Calculated properties

We ran r2SCAN-D4/SMD//B3LYP-D4 on the aqueous cleavage of the Si-N bond of SiF3-N(SiH3)2 (a cluster model of silicon nitride) by water (helped by NH4⁺) (3 further explicit waters, etchant at 1 mol/L, associative path) (remark: this method missed its lab check) and found that its Gibbs free energy of the fourth transition state (Si-N bond cleavage) relative to the separated reactants at 25 °C is 15.0 kJ/mol and its free energy of the product complex with respect to the isolated reactants at 25 °C is -20.5 kJ/mol.
We ran r2SCAN+rVV10 on a slab model of the monoclinic ZrO2 (111) surface (P21/c, free-standing, 8 cation layers) (in-plane lattice relaxed, with areas as cut, bare) (remark: not checked against measurements; the k-mesh can miss a band edge) and found that its VBM depth below the mean vacuum level of the two faces is 7.16 eV, its E_ea averaged over the two sides is 3.04 eV and its calculated bandgap energy (counting any surface states) is 4.12 eV.
When the surface step N2H4* + O* → NH2NH* + OH* on the (0001) face of ruthenium is calculated with rev-vdW-DF2 (remark: this method missed its lab check), the activation energy E_a (reference: reactants adsorbed separately) is 0.58 eV.
When the reactant complex of the gas-phase reaction Ru(cymene) + Si(NH2)4 → RuH(NHSi(NH2)3)(cymene) (triplet; second reactant: a molecular model of an amino group; surface modeled: silicon nitride; cymene: p-cymene) is calculated with r2SCAN-D4//ωB97X-D3(BJ) (ωB97X-V for some structures) (remark: not checked against measurements), the H_rel (298 K, separated reactants as zero) is -125.0 kJ/mol.
When Ti5 cluster on defective freestanding 1L-MoS2, with 1 of every 16 top-face S atoms missing (lowest form found, unreacted with the surface) is calculated with r2SCAN+rVV10 (remark: this method missed its lab check; each separated part has a vacancy of its own; rests on an intact structure that is metastable against reacting with the surface; the flat form isn't level), the island binding energy per atom with respect to well-separated adatoms (> 0 if bound) is -1.31 eV, the energy to remove one atom from the cluster as an isolated adatom is -1.47 eV and the energy required to break up into separate 3- and 2-atom clusters on the surface is -0.52 eV.
When a Zr atom (in C7H13N2Zr; bonded to 2 N and 5 C, and to O of the surface) of the adsorbed product of the step O-Zr(C5H5)(NMe2)2* + NH3 → O-Zr(C5H5)(NH2)(NMe2)* + HNMe2 (earlier: ZrCp(NMe2)3 binds at O-H and loses NMe2 as HNMe2) on OH-terminated α-cristobalite SiO2(101) bearing 4.9 single Si–OH groups per square nanometer (coverage 0.61 per nm²) is calculated with PBEsol ΔSCF on r2SCAN+rVV10 geometries (remark: not checked against measurements; the product may have lower forms; less sure for a transition metal in a compound), the core-level Zr 3d5/2 binding-energy shift (relative to Zr bonded to 3 N and 5 C in gaseous ZrCp(NMe2)3) is 1.03 eV.
We ran RPBE//rev-vdW-DF2 on the reaction 3/2 RuSi(s) + Ru(tmm)(CO)3(g) → 3/2 SiO2(s) + 5/2 Ru(s) + 11/2 C(s) + 3/2 CH4(g) (tmm: trimethylenemethane) (remark: this method missed its lab check, putting depositions too far uphill) and found that its reaction energy without zero-point or thermal corrections is -6.60 eV, its reaction free energy at 200 °C with each gas at 1 bar is -6.11 eV, its reaction free energy at 300 °C with each gas at 1 bar is -6.01 eV and its reaction free energy at 400 °C with each gas at 1 bar is -5.91 eV.
We ran PBEsol ΔSCF on HSE06 geometries on an O atom (bonded to 1 Si at 1.67 Å and 2 Al at 1.79 to 2.00 Å; 3.0 Å into the amorphous Al2SiO5 from the interface at the N face (000-1) of GaN) in a stack of Al2SiO5/GaN(0001) (remark: atoms' shifts narrowly missed their lab check; one small model of the interface) and found that its O 1s XPS peak shift towards higher binding energy from the average position inside the amorphous Al2SiO5 is 0.05 eV, its O 1s binding-energy shift in the initial-state approximation, referenced to the mean line inside the amorphous Al2SiO5 layer is 0.14 eV and its final-state contribution to the O 1s core-level shift relative to the mean line inside the amorphous Al2SiO5 is -0.09 eV.